{"formula": "Ba₂FeNbO₆", "sg": "P4/mmm, tetragonal", "case": "-1.5% biaxial strain in the (001) plane", "xc": "CHGNet 0.3.0 (machine-learned potential)", "strain energy [meV atom⁻¹]": 5.223, "average in-plane normal stress (+ tensile, − compressive) [GPa]": -4.131}
{"formula": "Fe₃Ni₃Si₂", "sg": "Pmmm, orthorhombic", "case": "+2% biaxial strain in the (100) plane", "xc": "MACE-MPA-0 (machine-learned potential)", "strain energy [meV atom⁻¹]": 2.911, "average in-plane normal stress (+ tensile, − compressive) [GPa]": 2.020}
{"formula": "B2 TiRu", "sg": "Pm-3m", "case": "+3% uniaxial strain along [001], other dimensions held", "xc": "SevenNet-l3i5 (machine-learned potential)", "strain energy [meV atom⁻¹]": 13.73, "uniaxial tensile stress (negative in compression) [GPa]": 9.700}
{"formula": "YAlTaNbO8", "sg": "P2", "case": "-1% uniaxial strain along [010]", "xc": "SevenNet-0 (machine-learned potential)", "strain energy [meV atom⁻¹]": 0.474, "uniaxial tensile stress (negative in compression) [GPa]": -1.262}
{"formula": "RuFe₃C₄", "sg": "R3, rhombohedral", "case": "+3.38% shear strain between [11-20] and [1-100]", "xc": "GGA-PBEsol", "strain energy [meV atom⁻¹]": 4.289, "shear stress σs [GPa]": 4.635}
{"formula": "ZrTi₃O₈", "sg": "C222, orthorhombic", "case": "+2.4% biaxial strain in the (010) plane, other dimensions held", "xc": "r²SCAN", "strain energy [meV atom⁻¹]": 20.13, "average in-plane normal stress (+ tensile, − compressive) [GPa]": 10.39}
{"formula": "Hg₃Zn₃S₅Se", "sg": "P3m1, trigonal", "case": "-1% biaxial strain in the (0001) plane", "xc": "WC", "strain energy [meV atom⁻¹]": 1.332, "average in-plane normal stress (+ tensile, − compressive) [GPa]": -0.940}
{"formula": "In₄P₂AsSb", "sg": "P4̄m2, tetragonal", "case": "+1.5% biaxial strain in the (001) plane, other dimensions held", "xc": "PBE+D3(BJ)", "strain energy [meV atom⁻¹]": 4.728, "average in-plane normal stress (+ tensile, − compressive) [GPa]": 1.693}
{"formula": "YScIn2N4", "sg": "I4/mmm", "case": "+4.5% shear strain between [001] and [100]", "xc": "GGA-PBE", "strain energy [meV atom⁻¹]": 9.636, "shear stress σs [GPa]": 5.191}
{"formula": "CuPt-ordered InGaAs₂", "sg": "R3m, rhombohedral", "case": "+4.5% biaxial strain in the (0001) plane, other dimensions held", "xc": "PBE+D3(BJ)", "strain energy [meV atom⁻¹]": 41.95, "average in-plane normal stress (+ tensile, − compressive) [GPa]": 5.219}
{"formula": "Ga₄PAsSb₂", "sg": "P1, triclinic", "case": "+1.5% uniaxial strain along [100]", "xc": "PET-OMat-S (machine-learned potential)", "strain energy [meV atom⁻¹]": 1.598, "uniaxial tensile stress (negative in compression) [GPa]": 1.304}
{"formula": "wurtzite ZnO", "case": "+1.6% uniaxial strain along [1-100]", "xc": "PBE+U", "strain energy [meV atom⁻¹]": 1.094, "uniaxial tensile stress (negative in compression) [GPa]": 2.139}
{"formula": "SiGe7", "sg": "Amm2", "case": "+3.6% shear strain between [100] and [010]", "xc": "GFN1-xTB (tight binding)", "strain energy [meV atom⁻¹]": 2.712, "shear stress σs [GPa]": 0.998}
{"formula": "PdAuAg₂", "sg": "Pmm2, orthorhombic", "case": "-3% biaxial strain in the (001) plane", "xc": "EAM (force field)", "strain energy [meV atom⁻¹]": 17.93, "average in-plane normal stress (+ tensile, − compressive) [GPa]": -6.022}
{"formula": "Ga₂Al₃P₃As₂", "sg": "R3m, rhombohedral", "case": "+1.5% biaxial strain in the (0001) plane, other dimensions held", "xc": "GFN1-xTB (tight binding)", "strain energy [meV atom⁻¹]": 4.775, "average in-plane normal stress (+ tensile, − compressive) [GPa]": 2.230}
{"formula": "cubic SrTiO₃", "sg": "Pm3̄m, cubic", "case": "+2.4% biaxial strain in the (001) plane, other dimensions held", "xc": "SevenNet-l3i5 (machine-learned potential)", "strain energy [meV atom⁻¹]": 16.45, "average in-plane normal stress (+ tensile, − compressive) [GPa]": 8.477}
{"formula": "willemite-II Si₃N₄", "case": "-1% uniaxial strain along [001]", "xc": "GFN1-xTB (tight binding)", "strain energy [meV atom⁻¹]": 0.633, "uniaxial tensile stress (negative in compression) [GPa]": -1.924}
{"formula": "SnGeBi₂Te₅", "sg": "R3m, rhombohedral", "case": "-1% biaxial strain in the (0001) plane", "xc": "rev-vdW-DF2", "strain energy [meV atom⁻¹]": 1.480, "average in-plane normal stress (+ tensile, − compressive) [GPa]": -0.689}
{"formula": "MgMnTe₂", "sg": "Cm, monoclinic", "case": "+1.5% uniaxial strain along [001]", "xc": "SevenNet-l3i5 (machine-learned potential)", "strain energy [meV atom⁻¹]": 1.208, "uniaxial tensile stress (negative in compression) [GPa]": 0.766}
{"formula": "TiSiO₄", "sg": "Cmmm, orthorhombic", "case": "-1.5% biaxial strain in the (010) plane", "xc": "rigid-ion Morse (force field)", "strain energy [meV atom⁻¹]": 9.037, "average in-plane normal stress (+ tensile, − compressive) [GPa]": -10.58}
{"formula": "HgCd₃S₂Se₂", "sg": "P3m1, trigonal", "case": "-1% biaxial strain in the (0001) plane", "xc": "MACE-MPA-0 (machine-learned potential)", "strain energy [meV atom⁻¹]": 1.400, "average in-plane normal stress (+ tensile, − compressive) [GPa]": -0.795}
{"formula": "Ga₂SbAs", "sg": "Pmm2, orthorhombic", "case": "+1% biaxial strain in the (001) plane", "xc": "MACE-MPA-0 (machine-learned potential)", "strain energy [meV atom⁻¹]": 1.059, "average in-plane normal stress (+ tensile, − compressive) [GPa]": 0.629}
{"formula": "rutile ZnF2", "sg": "P42/mnm", "case": "+2.4% biaxial strain in the (001) plane", "xc": "PET-OMAD-S (machine-learned potential)", "strain energy [meV atom⁻¹]": 5.060, "average in-plane normal stress (+ tensile, − compressive) [GPa]": 2.799}
{"formula": "YSc₂AlN₄", "sg": "I4/mmm, tetragonal", "case": "-3.6% uniaxial strain along [001]", "xc": "PET-MAD-S 1.6 (machine-learned potential)", "strain energy [meV atom⁻¹]": 21.49, "uniaxial tensile stress (negative in compression) [GPa]": -17.33}
{"formula": "Ag2Nb3S6Te", "sg": "Amm2", "case": "+1.5% biaxial strain in the (001) plane", "xc": "PET-OMAD-S (machine-learned potential)", "strain energy [meV atom⁻¹]": 4.609, "average in-plane normal stress (+ tensile, − compressive) [GPa]": 2.514}
{"formula": "ZrNiAl", "sg": "P6̄2m, hexagonal", "case": "-3% biaxial strain in the (0001) plane", "xc": "GGA-PBEsol", "remark": "doubtful", "strain energy [meV atom⁻¹]": 4.642}
{"formula": "HfZr₃O₈", "sg": "I4̄2m, tetragonal", "case": "+1.5% uniaxial strain along [001], other dimensions held", "xc": "GGA-PBE", "strain energy [meV atom⁻¹]": 1.691, "uniaxial tensile stress (negative in compression) [GPa]": 3.536}
{"formula": "Zr₂PtNi", "sg": "Amm2, orthorhombic", "case": "+1.5% biaxial strain in the (001) plane, other dimensions held", "xc": "PET-OMAD-S (machine-learned potential)", "strain energy [meV atom⁻¹]": 7.873, "average in-plane normal stress (+ tensile, − compressive) [GPa]": 4.581}
{"formula": "Li₂CdZnF₆", "sg": "R3, rhombohedral", "case": "+1.6% uniaxial strain along [11-20]", "xc": "WC", "strain energy [meV atom⁻¹]": 0.673, "uniaxial tensile stress (negative in compression) [GPa]": 1.239}
{"formula": "NbRuRhCo", "sg": "Pmmm, orthorhombic", "case": "+1.5% biaxial strain in the (001) plane", "xc": "PET-OMat-S (machine-learned potential)", "strain energy [meV atom⁻¹]": 6.890, "average in-plane normal stress (+ tensile, − compressive) [GPa]": 5.153}
{"formula": "Co₃Pt₂Ni₃", "sg": "P4̄m2, tetragonal", "case": "-1.6% biaxial strain in the (001) plane", "xc": "EAM (force field)", "strain energy [meV atom⁻¹]": 3.242, "average in-plane normal stress (+ tensile, − compressive) [GPa]": -2.933}
{"formula": "Cu₂CdSnO₄", "sg": "C2/m, monoclinic", "case": "+2% biaxial strain in the (001) plane", "xc": "PBEsol+U", "strain energy [meV atom⁻¹]": 6.960, "average in-plane normal stress (+ tensile, − compressive) [GPa]": 4.184}